DFT results

harmonic transition-state theory on r2SCAN+rVV10//rev-vdW-DF2 run on dissociation step *RuH(PF3) → *RuH + *PF3 on the (110) facet of RuAl terminated by both Al and Ru (remark: the same calculation in rev-vdW-DF2 missed its lab check on barriers; a ligand is bound by another atom than usual; the saddle has no imaginary mode on a rigid slab; the slab's lower magnetic state isn't used) finished: log10 of the forward rate constant in s⁻¹ (200 °C) = 11.0, log10 of the forward rate constant in s⁻¹ (300 °C) = 11.3, log10 of the forward rate constant in s⁻¹ (400 °C) = 11.5
harmonic transition-state theory on RPBE//rev-vdW-DF2 run on reaction Ru(acac)2(CO)2* → Ru(acac)2(CO)* + CO* on Ru(10-15) precovered with 5.9 NH per nm², 1.69 nm² cell, acac: acetylacetonate (remark: the layer rearranges into a higher form than its reference, and a lower one may exist; the search may have missed a lower arrangement of the layer; the barrier may be far too high, as the top wasn't joined to the reactant; no saddle, as the path falls straight to the products; may be too fast, as any rise to the separated fragments isn't counted; the reactant is unbound in this method, so this means little) finished: log10 of the forward rate constant in s⁻¹ (200 °C) = 2.1, log10 of the forward rate constant in s⁻¹ (300 °C) = 3.7, log10 of the forward rate constant in s⁻¹ (400 °C) = 4.8
harmonic transition-state theory on rev-vdW-DF2 run on the reaction CH3NC(CH2)N* → CH2CN* + CH3N* on Al-terminated NiAl(100) (remark: this method missed its lab check on barriers) finished: log10 of the forward rate constant in s⁻¹ (200 °C) = 1.3, log10 of the forward rate constant in s⁻¹ (300 °C) = 3.5, log10 of the forward rate constant in s⁻¹ (400 °C) = 5.0, log10 of the backward rate constant in s⁻¹ (300 °C, per site at unit coverages) = 4.8
harmonic transition-state theory on rev-vdW-DF2 run on transfer of one hydrogen atom from (CH3)2NNH2* to the surface, leaving CH3N(CH2)NH2*, on Mo(110) initially covered with 2.3 EtCp groups/nm², in-plane cell area 1.75 nm² (remark: this method missed its lab check on clean surfaces' barriers; may be too fast, as any rise to the separated fragments isn't counted) finished: log10 of the forward rate constant in s⁻¹ (200 °C) = 5.4, log10 of the forward rate constant in s⁻¹ (300 °C) = 6.6, log10 of the forward rate constant in s⁻¹ (400 °C) = 7.4
harmonic transition-state theory on RPBE//rev-vdW-DF2 run on elementary step N2O* → NO* + N* on the Ir(111) surface precovered by 2.5 Me-amd nm⁻², 1.61 nm² cell, Me-amd: N,N'-dimethylacetamidinate (remark: the barrier may be too high, as the path starts above the reactants' lowest state) finished: log10 of the forward rate constant in s⁻¹ (200 °C) = 5.6, log10 of the forward rate constant in s⁻¹ (300 °C) = 6.8, log10 of the forward rate constant in s⁻¹ (400 °C) = 7.7, log10 of the backward rate constant in s⁻¹ (300 °C, per site at unit coverages) = -4.3, log10 of the reaction probability per collision from the gas (300 °C, if the layer doesn't block it) = -9.4
harmonic transition-state theory on r2SCAN+rVV10//rev-vdW-DF2 run on elementary step acac* + NH3* -> Hacac* + NH2* on the Rh(100) surface, Hacac: acetylacetone (enol), acac: acetylacetonate (remark: the same calculation in rev-vdW-DF2 missed its lab check on barriers) finished: log10 of the forward rate constant in s⁻¹ (200 °C, per site at unit coverages) = 4.0, log10 of the forward rate constant in s⁻¹ (300 °C, per site at unit coverages) = 5.2, log10 of the forward rate constant in s⁻¹ (400 °C, per site at unit coverages) = 6.1, log10 of the backward rate constant in s⁻¹ (300 °C, per site at unit coverages) = 4.9
harmonic transition-state theory on RPBE//rev-vdW-DF2 run on reaction TiCpCl3* + SiCl3* → TiCpCl2* + SiCl4* on Si/Ti-terminated C54-TiSi2(131) (axes a < b < c) (remark: only an estimate, as no saddle converged) finished: log10 of the forward rate constant in s⁻¹ (200 °C, per site at unit coverages) = 3.9, log10 of the forward rate constant in s⁻¹ (300 °C, per site at unit coverages) = 5.4, log10 of the forward rate constant in s⁻¹ (400 °C, per site at unit coverages) = 6.4, log10 of the backward rate constant in s⁻¹ (300 °C, per site at unit coverages) = 9.7
harmonic transition-state theory on optB88-vdW//rev-vdW-DF2 run on the reaction CH3N(CH2)CH2* → CH3NCH2* + CH2* on Al/Cu-terminated θ-CuAl2(101) (remark: the same calculation in rev-vdW-DF2 missed its lab check on barriers) finished: log10 of the forward rate constant in s⁻¹ (200 °C) = 2.8, log10 of the forward rate constant in s⁻¹ (300 °C) = 4.7, log10 of the forward rate constant in s⁻¹ (400 °C) = 6.1, log10 of the backward rate constant in s⁻¹ (300 °C, per site at unit coverages) = 0.3
harmonic transition-state theory on RPBE//rev-vdW-DF2 run on surface reaction Co(CH2CHCH2)(CO)3(a) → Co(CO)3(a) + CH2CHCH2(a) on Si-terminated CoSi2(111) with Co preadsorbed at 6.1 atoms nm⁻², in-plane cell area 1.49 nm² (remark: a bond is so stretched that an adsorbate may be little more than its pieces; the barrier may be far too high, as the path may not begin at the reactant's lowest pose; a lower path, on which other bonds change too, may exist; only an estimate, as no saddle converged; may be too fast, as any rise to the separated fragments isn't counted) finished: log10 of the forward rate constant in s⁻¹ (200 °C) = -0.6, log10 of the forward rate constant in s⁻¹ (300 °C) = 1.6, log10 of the forward rate constant in s⁻¹ (400 °C) = 3.1
harmonic transition-state theory on rev-vdW-DF2 run on reaction SiH3N(C(CH3)(NCH(CH3)2))(CH(CH3)2)* → SiH2N(C(CH3)(NCH(CH3)2))(CH(CH3)2)* + H* on Ni/Si-terminated NiSi(010) (axes b < a < c) (remark: this method missed its lab check on barriers; a lower, chelated state may have been missed) finished: log10 of the forward rate constant in s⁻¹ (200 °C) = 13.0, log10 of the forward rate constant in s⁻¹ (300 °C) = 13.0, log10 of the forward rate constant in s⁻¹ (400 °C) = 13.0
harmonic transition-state theory on rev-vdW-DF2 run on the reaction NH3* + Br* → NH2* + HBr* on Si-terminated HfSi(210) (axes b < c < a) (remark: this method missed its lab check on barriers; a lower path, on which other bonds change too, may exist) finished: log10 of the forward rate constant in s⁻¹ (200 °C, per site at unit coverages) = -8.7, log10 of the forward rate constant in s⁻¹ (300 °C, per site at unit coverages) = -5.0, log10 of the forward rate constant in s⁻¹ (400 °C, per site at unit coverages) = -2.4, log10 of the backward rate constant in s⁻¹ (300 °C, per site at unit coverages) = 9.4
harmonic transition-state theory on RPBE//rev-vdW-DF2 run on the reaction SiH2I2* → SiH2I* + I* on Si-terminated NbSi2(10-12) precovered with 5.2 I per nm², 1.53 nm² cell (remark: the surface itself rearranges; a lower path, on which other bonds change too, may exist; the reactant is unbound in this method, so this means little) finished: log10 of the forward rate constant in s⁻¹ (200 °C) = -3.6, log10 of the forward rate constant in s⁻¹ (300 °C) = -0.8, log10 of the forward rate constant in s⁻¹ (400 °C) = 1.1
harmonic transition-state theory on optB88-vdW//rev-vdW-DF2 run on CH2OH(ads) → CHOH(ads) + H(ads) on HfN(100) with mixed Hf/N termination (remark: the same calculation in rev-vdW-DF2 missed its lab check on barriers) finished: log10 of the forward rate constant in s⁻¹ (200 °C) = -2.3, log10 of the forward rate constant in s⁻¹ (300 °C) = 0.4, log10 of the forward rate constant in s⁻¹ (400 °C) = 2.2, log10 of the backward rate constant in s⁻¹ (300 °C, per site at unit coverages) = 7.5
harmonic transition-state theory on r2SCAN+rVV10//rev-vdW-DF2 run on reaction Ru(acac)2(CO)2* → Ru(CH3C(O)CC(CH3)O)(acac)(CO)2* + H* on Ru/Si-terminated CsCl-type RuSi(110), acac: acetylacetonate (remark: the same calculation in rev-vdW-DF2 missed its lab check on barriers) finished: log10 of the forward rate constant in s⁻¹ (300 °C) = 5.6, log10 of the forward rate constant in s⁻¹ (400 °C) = 6.7
harmonic transition-state theory on RPBE//rev-vdW-DF2 run on the reaction Zr(N(CH3)2)* → Zr* + N(CH3)2* on Al-terminated D023-ZrAl3(110) (remark: the barrier may be too low, as DFT didn't follow the whole path; an earlier saddle may be higher) finished: log10 of the forward rate constant in s⁻¹ (200 °C) = -1.2, log10 of the forward rate constant in s⁻¹ (300 °C) = 1.1, log10 of the forward rate constant in s⁻¹ (400 °C) = 2.7, log10 of the backward rate constant in s⁻¹ (300 °C, per site at unit coverages) = 5.1
harmonic transition-state theory on r2SCAN+rVV10//rev-vdW-DF2 run on reaction (Cp)* → cyclo[CCHCHCHCH]* + H* on Mo/Si-terminated tetragonal MoSi2(110) (remark: the same calculation in rev-vdW-DF2 missed its lab check on barriers) finished: log10 of the forward rate constant in s⁻¹ (200 °C) = 5.5, log10 of the forward rate constant in s⁻¹ (300 °C) = 7.0, log10 of the forward rate constant in s⁻¹ (400 °C) = 8.1, log10 of the backward rate constant in s⁻¹ (300 °C, per site at unit coverages) = 5.5
harmonic transition-state theory on r2SCAN+rVV10//rev-vdW-DF2 run on decomposition of Al(CH3)3Br* to Al(CH3)3* + Br* over aluminum-terminated Al3Ta(110) with preadsorbed carbon (8.6 atoms/nm²), in-plane cell area 1.4 nm² (remark: the same calculation in rev-vdW-DF2 missed its lab check on clean surfaces' barriers; the surface itself rearranges; the layer rearranges into a lower form than its reference; the layer has a lower arrangement that the search missed; counts from the reactant's rearranged layer; may include a further rebuilding of the surface) finished: log10 of the forward rate constant in s⁻¹ (200 °C) = 5.8, log10 of the forward rate constant in s⁻¹ (300 °C) = 7.2, log10 of the forward rate constant in s⁻¹ (400 °C) = 8.2
harmonic transition-state theory on r2SCAN+rVV10//rev-vdW-DF2 run on scission of surface-bound CHCHCHCHC into surface-bound CHCHCHC and CH on Pt(111) (remark: the same calculation in rev-vdW-DF2 missed its lab check on barriers) finished: log10 of the forward rate constant in s⁻¹ (200 °C) = -0.2, log10 of the forward rate constant in s⁻¹ (300 °C) = 2.2, log10 of the forward rate constant in s⁻¹ (400 °C) = 3.9, log10 of the backward rate constant in s⁻¹ (300 °C, per site at unit coverages) = 1.3